RPBE//r2SCAN+rVV10 gives the reaction N-H* + ZrCp(NMe2)3 → N-Zr(C5H5)(NMe2)2* + HNMe2 (first ligand exchange) on AlN(10-10) with Al-NH2 and N-H surface groups, one on each top Al and N atom (0.93 nm² slab cell) (remark: not checked against measurements) an adsorption energy before reaction (negative if bound) of 0.56 eV, a reaction energy (from the separated reactants to the separated products) of 0.80 eV, a reaction energy (from the separated reactants to the separated products, at the best site found) of 0.90 eV and a reaction energy (from the separated reactants to the adsorbed products, before desorption) of 2.39 eV.
r2SCAN+rVV10 gives an inhibitor layer of aniline (bound by aniline + OH* → C6H6N* + H2O) on disordered RuO2 layer on Ru(0001), with 3.8 OH per nm² (a model of ruthenium's native oxide) (1.57 nm² cell) (remark: this method missed its lab check on layers' densities and losses; one patch of a glass that a learned potential made; sensitive to the site) a saturation coverage (until sites run out or further molecules gain over 0.6 eV less than the first) of 3.8 molecules per nm².
RPA@PBEsol on r2SCAN+rVV10 geometries gives a bilayer of MoSSe (S-Mo-Se from the bottom) on MoSe2 midway between AbA BcB and AbA CaC stacking (sites lettered from the bottom, anions in capitals, strained to a common lattice) (remark: not checked against measurements; sensitive to the layer spacing, which this method didn't relax) an energy relative to AbA BcB stacking of 18.65 meV per unit cell.
RPBE gives Cu on Si's site in MoSi2 in I4/mmm (remark: not checked against measurements) a formation energy relative to that of Cu's most stable site (extreme Mo-rich limit, where a native defect costs no energy) of 0.00 eV, a formation energy relative to that of Cu's most stable site (extreme Si-rich limit, where a native defect costs no energy) of 2.88 eV and a formation energy relative to that of Cu's most stable site (chemical potentials midway between their two extremes) of 0.00 eV.
r2SCAN ΔSCF on r2SCAN+rVV10 geometries gives a C atom (bonded to 3 H and C; one of 3 alike) of intact adsorbed GaEt3 on Si(100)-(2×1) with every dimer capped by one OH and one H, the OH groups aligned on one side of the row (coverage 0.85 × 10¹⁴ cm⁻²) (remark: not checked against measurements) a core-level C 1s binding-energy shift (relative to C bonded to 3 H and C in gaseous GaEt3) of -1.54 eV, an initial-state part of the C 1s shift (relative to C bonded to 3 H and C in gaseous GaEt3) of -0.33 eV and a final-state (screening) part of the C 1s shift (relative to C bonded to 3 H and C in gaseous GaEt3) of -1.21 eV.
PBEsol gives the Mn-containing symmetric tilt CSL boundary Σ13 (510)[001] in fcc-Cu (solute coverage of 1.02 nm⁻²) (remark: the same calculation in r2SCAN missed its lab check) a segregation energy from its most stable site in bulk Cu (negative if bound) (most stable site) of -0.41 eV.
LAK + Landauer transport gives Sc segregated to the Σ7 (21-30)[0001] symmetric tilt GB in hexagonal close-packed Ru (substituted for Ru, areal solute concentration 1.64 atoms/nm²) (remark: the same calculation in r2SCAN missed its lab check on pure metals' clean boundaries; may not be converged) a specific resistance added to the clean boundary's of 0.152 fΩ m², a specific resistance of 0.731 fΩ m², a mean electron reflection probability of 51.8 % and a Landauer conductance per area of 0.7086 ×10¹⁵ S/m².
PBEsol predicts that a freestanding 0.73 nm thick membrane with (110) surface orientation, made of cubic cobalt (Co) in Fm-3m (6 ML, T = 300 K, I ∥ [001]) (remark: not checked against measurements) has a ballistic conductance per width (Fermi level shifted by -0.2 eV) of 11.9 G₀/nm, a ballistic conductance per width (Fermi level shifted by -0.1 eV) of 12.4 G₀/nm, a ballistic conductance per width (Fermi level shifted by +0.1 eV) of 13.0 G₀/nm and a ballistic conductance per width (Fermi level shifted by +0.2 eV) of 14.0 G₀/nm.
r2SCAN+rVV10 gives the layered Ruddlesden-Popper perovskite Sr2ZrO4 ((001) layer biaxially strained by +2%, P42/ncm space group) (remark: not checked against measurements) an effective coordination number of Zr of 6, a largest displacement of Zr from its ideal site of 0.00 Å and a largest displacement of O from its ideal site of 0.47 Å.
r2SCAN+rVV10 predicts that one Kr atom in densified amorphous SiO2 network (saddle point at a single cell's diffusion bottleneck, in an Si9O9 ring, centered 2.16 Å from the closest atom of the guest-free glass, closest contact d(Kr–O) = 2.62 Å) (remark: the glass is a bond-switching model) has a harmonic wavenumber of the guest with the glass held still (highest mode) of 230 cm-1 and a harmonic wavenumber of the guest with the glass held still (2nd highest mode) of 150 cm-1.
PBEsol ΔSCF on HSE06 geometries gives a Si atom (bonded to 3 Si at 2.35 to 2.39 Å; 0.0 Å from the defect's centre; 0.3 Å into the Si from the interface) at a Si dangling bond (backed by three Si) (charge -1; 0.3 Å into the Si from the interface) in a stack of HfSiO4/Si(001) interface (remark: atoms' shifts narrowly missed their lab check; one small model of the interface; the frozen core made Si's shifts 12% too large in test molecules) a core-level Si 2p binding-energy shift (relative to the same atom without the defect) of -1.14 eV, an initial-state part of the Si 2p shift (relative to the same atom without the defect) of -0.84 eV and a final-state (screening) part of the Si 2p shift (relative to the same atom without the defect) of -0.30 eV.
PBEsol gives wurtzite GaN with 25% B on the cation sublattice (fully relaxed, single Ga36B12N48 SQS, single domain) (remark: not checked against measurements) an elastic constant C11 of 410 GPa, an elastic constant C12 of 142 GPa, an elastic constant C13 of 103 GPa, an elastic constant C33 of 406 GPa and an elastic constant C44 of 110 GPa.
transition-state theory on r2SCAN+rVV10 predicts that the reaction Hf(NEtMe)4 → HfC12H32N4(H)* (in which the surface's O-H bond parts, with what it took from the surface in brackets; Hf(NEtMe)4 = tetrakis(ethylmethylamido)hafnium) at a full inhibitor layer of (dimethylamino)trimethylsilane (bound by SiMe3(NMe2) + H* → SiC3H9* + C2H7N; 2.5 per nm²), less one molecule per cell, on OH-terminated amorphous HfO2 (6.7 OH nm⁻²) (1.19 nm² surface unit cell, gas-phase pressure of 10 Pa) (remark: not checked against measurements; a product has no bond to the surface, and might desorb; crowded by its periodic images; one patch of a glass that a learned potential made; the product can fall back, so it assumes a further step that takes 1 s; with estimated vibrations) has a log10 of the net rate per site in s⁻¹, ignoring competing reactions (150 °C) of -8.4, a log10 of the net rate per site in s⁻¹, ignoring competing reactions (250 °C) of -10.7 and a log10 of the net rate per site in s⁻¹, ignoring competing reactions (350 °C) of -12.2.
HSE06 predicts that self-trapped holes (a peroxide at charge +2) in amorphous In-Ga-Zn oxide (In:Ga:Zn = 2:1:2) (on atoms within a few Å of an O site at the top of the valence band, originally bonded to Zn at 1.91 Å, Zn at 1.95 Å, In at 2.04 Å, Zn at 2.22 Å, Fermi level at the conduction band minimum, against the perfect film) (remark: a learned potential made the glass; not checked against measurements, and a related check on crystals missed; a single hole may be bound too weakly; one site in one model) has a formation energy (charge +1) of 1.93 eV.
PW6B95-D3(BJ)//ωB97X-D3(BJ) predicts that the gas-phase ligand exchange TaF5 + Al(CH3)3 → Ta(CH3)F4 + Al(CH3)2F (remark: not checked against measurements) has a transition-state enthalpy at 298 K (relative to the separated reactants, singlet path, step 2 of 2) of -82.5 kJ/mol.
r2SCAN+rVV10//rev-vdW-DF2 gives Ti(C2H5)(CH3)Cl2* → Ti(CH3)Cl2* + C2H5* on the Al-terminated γ-TiAl (110) surface (remark: this method puts whole depositions too far uphill; the energy of spin polarization is rev-vdW-DF2's; the slab's lower magnetic state isn't used) a reaction energy (each species adsorbed separately) of 0.45 eV.
PBEsol ΔSCF on r2SCAN+rVV10 geometries predicts that an N atom (in N2; bonded to N, and to Ir of the surface) of reacted N2O (split into N2 (on Ir) and O (on Ir)) on Ir(111)-(2×2) with 0.25 ML of O in fcc sites (coverage 0.98 × 10¹⁴ cm⁻²) (remark: other products may be lower) has a core-level N 1s binding energy (from the Fermi level, calibrated to one measured line) of 400.57 eV.
scalar-relativistic ωB97M-V gives the phosphorus–sulfur neutral-atom pair in isolation (pair energy minus the sum of the isolated-atom energies, lowest state found) (remark: not checked against measurements) an interaction energy (0.9 Å apart) of 100.4 eV, an interaction energy (1 Å apart) of 66.44 eV, an interaction energy (1.1 Å apart) of 41.74 eV, an interaction energy (1.2 Å apart) of 24.32 eV, an interaction energy (1.3 Å apart) of 12.63 eV and an interaction energy (1.4 Å apart) of 5.089 eV.
r2SCAN-D4//PBE0-D3(BJ) predicts that the gas-phase reaction V(NiPr2)4 → V(NHiPr)(NiPr2)3 + propene (remark: not checked against measurements) has an activation enthalpy at 298 K (one step) of 279.4 kJ/mol.
HSE06 ΔSCF on r2SCAN geometries predicts that the B_C–N_C complex in cubic diamond (carbon) (charge 0, atom: N with 3 C at 1.53 Å and 1 B at 1.60 Å, part of the defect) (remark: such values missed their lab check) has a core-level N 1s binding-energy shift (relative to N on C's site at charge +1) of -1.82 eV.
HSE06 ΔSCF on r2SCAN+rVV10 geometries gives a Si atom (in C2H7NSi; bonded to H and N, and to 2 N of the surface) of the adsorbed product of the step N-H* + N-SiH(NMe2)2* → (N)2SiH(NMe2)* + HNMe2 (earlier: SiH(NMe2)3 binds at N-H and loses NMe2 as HNMe2) on (0001) surface of β-Si3N4 with NH2 and NH coverages of 6.0 and 6.0 nm⁻² (coverage 0.67 × 10¹⁴ cm⁻²) (remark: its lab check passed, but had no case like this; the product may have lower forms) a core-level Si 2p3/2 binding energy (from the vacuum level of the adsorbate-free surface, calibrated to one measured line) of 104.86 eV and a core-level Si 2p3/2 binding-energy shift (relative to the substrate's own line) of 0.18 eV.
r2SCAN + T-matrix and Boltzmann transport gives Zr on B's site in cubic BAs in F-43m (charge +1, Zr relaxed off the site, no free-carrier scattering) (remark: this method missed its lab check on dopants that give free carriers; rough, as it's largely extrapolated to long waves) a lattice thermal conductivity at 300 K (1e21 defects/cm³) of 35.0 W/(m K).
rev-vdW-DF2 predicts that HN(CH3)2 adsorbed on Si-terminated IrSi(011) (axes b < a < c) (remark: this method missed its lab check) has an adsorption energy (negative if bound) of -1.71 eV and a formation energy (against CH4(g), NH3(g) and H2(g)) of 0.18 eV.
r2SCAN with a full core hole gives an O atom (neighbours In at 2.07 Å (which has 6 O), In at 2.10 Å (5 O), In at 2.18 Å (5 O)) in InGaZnO4 (amorphous, quench rate = 3 K/ps) (defect-free quenched configuration #2, spectral broadening 1 eV, measured ZnO peak used as the energy calibration standard) (remark: not checked against measurements; a learned potential made the glass) a peak cross-section of the O K-edge absorption (1st of 2 peaks) of 1.11 Mb and a peak cross-section of the O K-edge absorption (2nd of 2 peaks) of 0.83 Mb.
optB88-vdW//rev-vdW-DF2 gives the dissociation of adsorbed Ta(NH)F5 to adsorbed TaF5 and NH on N-terminated ε-TaN(10-11) (remark: this method puts whole depositions too far uphill) a reaction energy (each species adsorbed separately) of -0.61 eV.
scalar-relativistic r2SCAN gives the neon–iron neutral-atom pair in isolation (unrestricted formalism, lowest electronic state obtained) an expectation value of S² (2.8 Å apart) of 6.02.
DD-PBE0 gives an interstitial O2 molecule in amorphous In-Ga-Zn oxide (In:Ga:Zn = 1:2:1) (at a site beside a void where it rests at charge 0 as a triplet O2 molecule, with O bonded to no metal, and O bonded to no metal) (remark: a learned potential made the glass; not checked against measurements, and a related check on crystals missed; one site in one model) an effective correlation energy U of 0.31 eV.
r2SCAN+rVV10 predicts that the reaction Si-N + HBr → Si-Br + H-N of one molecule with one Si-N bond in hydrogenated amorphous silicon carbonitride (SiCN:H) with 39% H (modelled as Si36N22C28H54) (at one 1.76 Å bond picked as typical, with the attacked Si bonded to 1 H, 1 N and 2 C, and the leaving N to 3 Si at angles of 106° and 117° to the bond, with the molecule beside it, before it reacts) (remark: the glass is a bond-switching model) has a Bader charge of the attacked Si of 2.84 e, a Bader charge of the leaving N of -2.27 e, a Bader charge of the molecule's Br of -0.22 e and a Bader charge of the transferred H of 0.19 e.
HSE06-D3(BJ)//r2SCAN+rVV10 predicts that the ligand transfer O* + CCl4 → O-CCl3* + Cl*, which hands Cl to a top Al atom (originally bonded to 3 O) on bare a-Al2O3 (lateral cell area of 1.11 nm²) (remark: not checked against measurements; one patch of a glass that a learned potential made) has an activation barrier (from the adsorbed state) of 0.74 eV, a transition-state energy (relative to the separated reactants) of 0.01 eV, a reverse barrier of 2.57 eV and an overall barrier (largest rise from any state to a later one) of 0.74 eV.
r2SCAN-D4//ωB97X-D3(BJ) gives the gas-phase dissociative ionization e⁻ + WOCl4(OMe2) → WOCl4 + Me2O⁺ + 2 e⁻ (remark: not checked against measurements) a thermochemical threshold energy at 0 K of 10.13 eV.
CCSD(T)//ωB97X-D3(BJ) predicts that electron-impact dissociative attachment of GeCl(NH2) gas forming Ge(NH2) and Cl⁻ (remark: not checked against measurements) has a thermochemical threshold energy at 0 K of 0.62 eV.
RPBE//r2SCAN+rVV10 gives the reaction Sn* + 4 F* + HNMe2(g) → Sn vacancy + SnF3(NMe2)(g) + HF(g) at a top Sn atom (originally bonded to 6 F) on (001) SnF4 surface (lateral cell area of 1.65 nm²) (remark: r2SCAN+rVV10 missed its lab check on which materials etch) an overall reaction energy per atom removed of 1.86 eV.